Computed values

r2SCAN run on lanthanum rhodium aluminum silicide La3RhAl3Si2 (P-62m, hexagonal) finished: ε_2^inter(3 eV) = 19, ε_2^inter(5 eV) = 8.0
r²SCAN+rVV10 run on GaBi intermetallic (Fm-3m, cubic) finished: ε_2^inter(3 eV) = 4.3, ε_2^inter(5 eV) = 1.3
r2SCAN run on CaRhZnGa2 intermetallic (I-4m2, tetragonal) finished: ε_2^inter(3 eV) = 8.8, ε_2^inter(5 eV) = 5.3
r2SCAN run on La12ZnAl3 intermetallic (P4/mmm, tetragonal) finished: ε_2^inter(0.5 eV) = 65, ε_2^inter(0.75 eV) = 42, ε_2^inter(1 eV) = 47, ε_2^inter(1.25 eV) = 42, ε_2^inter(1.5 eV) = 34, ε_2^inter(2 eV) = 28
r2SCAN run on HfZr2Au intermetallic (P4/mmm, tetragonal) finished: ε_2^inter(3 eV) = 12, ε_2^inter(5 eV) = 8.1
r2SCAN run on BaLa2Pt9 intermetallic (R-3m, rhombohedral) finished: ε_2^inter(0.5 eV) = 65, ε_2^inter(0.75 eV) = 42, ε_2^inter(1 eV) = 32, ε_2^inter(1.25 eV) = 30, ε_2^inter(1.5 eV) = 35, ε_2^inter(2 eV) = 24
r2SCAN run on Hf3Ir2AuAl3 intermetallic (P-62m, hexagonal) finished: ε_2^inter(0.5 eV) = 3.5, ε_2^inter(0.75 eV) = 10, ε_2^inter(1 eV) = 17, ε_2^inter(1.25 eV) = 33, ε_2^inter(1.5 eV) = 34, ε_2^inter(2 eV) = 27
r2SCAN run on DyAsSe (Pnma) finished: ε_2^inter(3 eV) = 6.5, ε_2^inter(5 eV) = 10
r2SCAN run on Pd2AuSe3 (P-3m1) finished: ε_2^inter(0.5 eV) = 35, ε_2^inter(0.75 eV) = 33, ε_2^inter(1 eV) = 27, ε_2^inter(1.25 eV) = 28, ε_2^inter(1.5 eV) = 32, ε_2^inter(2 eV) = 29
r2SCAN run on MnPt5 intermetallic (Cmmm, orthorhombic) finished: ε_2^inter(0.5 eV) = 123, ε_2^inter(0.75 eV) = 92, ε_2^inter(1 eV) = 60, ε_2^inter(1.25 eV) = 44, ε_2^inter(1.5 eV) = 34, ε_2^inter(2 eV) = 26
r2SCAN run on ZrCrMn intermetallic (Imma, orthorhombic) finished: ε_2^inter(3 eV) = 16, ε_2^inter(5 eV) = 9.8
r2SCAN run on Rh4SnGe3 (Pm) finished: ε_2^inter(3 eV) = 13, ε_2^inter(5 eV) = 12
r2SCAN run on yttrium platinum silicide YPtSi (Pnma, orthorhombic) finished: ε_2^inter(0.5 eV) = 35, ε_2^inter(0.75 eV) = 24, ε_2^inter(1 eV) = 17, ε_2^inter(1.25 eV) = 17, ε_2^inter(1.5 eV) = 19, ε_2^inter(2 eV) = 14
r2SCAN run on Ba3CuGa4 intermetallic (Pmmn, orthorhombic) finished: ε_2^inter(3 eV) = 12, ε_2^inter(5 eV) = 5.2
r2SCAN run on scandium cobalt silicide ScCo3Si2 (P6/mmm, hexagonal) finished: ε_2^inter(3 eV) = 11, ε_2^inter(5 eV) = 7.3
r2SCAN run on Y3Mg3ZnAl2 intermetallic (P-62m, hexagonal) finished: ε_2^inter(3 eV) = 8.3, ε_2^inter(5 eV) = 6.1
r2SCAN run on MnFeAl2 (Cmmm) finished: ε_2^inter(0.5 eV) = 66, ε_2^inter(0.75 eV) = 37, ε_2^inter(1 eV) = 30, ε_2^inter(1.25 eV) = 26, ε_2^inter(1.5 eV) = 26, ε_2^inter(2 eV) = 21
r2SCAN run on ZrNbCu2Sn4 intermetallic (P4mm, tetragonal) finished: ε_2^inter(3 eV) = 19, ε_2^inter(5 eV) = 12
r2SCAN run on VCuZn2 intermetallic (P4/mmm, tetragonal) finished: ε_2^inter(3 eV) = 17, ε_2^inter(5 eV) = 7.6
r²SCAN+rVV10 run on PrAgSb2 (P4/nmm) finished: ε_2^inter(3 eV) = 15, ε_2^inter(5 eV) = 7.9
r2SCAN run on Y2RuAl intermetallic (P4/mmm, tetragonal) finished: ε_2^inter(0.5 eV) = 16, ε_2^inter(0.75 eV) = 19, ε_2^inter(1 eV) = 16, ε_2^inter(1.25 eV) = 13, ε_2^inter(1.5 eV) = 18, ε_2^inter(2 eV) = 20
r2SCAN run on EuPt4In intermetallic (F-43m, cubic) finished: ε_2^inter(0.5 eV) = 63, ε_2^inter(0.75 eV) = 61, ε_2^inter(1 eV) = 40, ε_2^inter(1.25 eV) = 27, ε_2^inter(1.5 eV) = 22, ε_2^inter(2 eV) = 26
r2SCAN run on ZrIr (P21/m) finished: ε_2^inter(3 eV) = 17, ε_2^inter(5 eV) = 15
r2SCAN run on C2STi4Zn (P-6m2, hexagonal) finished: ε_2^inter(3 eV) = 13, ε_2^inter(5 eV) = 11
r2SCAN run on PdAl6 intermetallic (Cmcm, orthorhombic) finished: ε_2^inter(3 eV) = 13, ε_2^inter(5 eV) = 3.9
r²SCAN+rVV10 run on Rh3Au2Bi8 intermetallic (Cmmm, orthorhombic) finished: ε_2^inter(3 eV) = 17, ε_2^inter(5 eV) = 8.0
r2SCAN run on Ti2FeAl2 intermetallic (I4_1/amd, tetragonal) finished: ε_2^inter(0.5 eV) = 41, ε_2^inter(0.75 eV) = 41, ε_2^inter(1 eV) = 40, ε_2^inter(1.25 eV) = 38, ε_2^inter(1.5 eV) = 36, ε_2^inter(2 eV) = 26
r2SCAN run on IrOSbY (P4/nmm, tetragonal) finished: ε_2^inter(0.5 eV) = 0.26, ε_2^inter(0.75 eV) = 1.2, ε_2^inter(1 eV) = 7.4, ε_2^inter(1.25 eV) = 8.4, ε_2^inter(1.5 eV) = 5.7, ε_2^inter(2 eV) = 11
r2SCAN run on Sr2MgPt2Sn3 intermetallic (Cm, monoclinic) finished: ε_2^inter(3 eV) = 12, ε_2^inter(5 eV) = 5.8
r2SCAN run on LaAg8Sn3 intermetallic (P3m1, trigonal) finished: ε_2^inter(3 eV) = 9.5, ε_2^inter(5 eV) = 4.7
r2SCAN run on Nb8C2N (C2/m) finished: ε_2^inter(3 eV) = 18, ε_2^inter(5 eV) = 11
r2SCAN run on yttrium zinc silicide Y3Zn3Si2 (Cmcm, orthorhombic) finished: ε_2^inter(3 eV) = 9.1, ε_2^inter(5 eV) = 9.4